* a-Co₀.₇₁Mo₀.₀₆B₀.₀₅P₀.₁₈: DFT-r2SCAN (remark: a learned potential made the glass) specific heat capacity in the harmonic approximation at 500 K 0.444 kJ/(kg K), specific heat capacity in the harmonic approximation at 600 K 0.450 kJ/(kg K)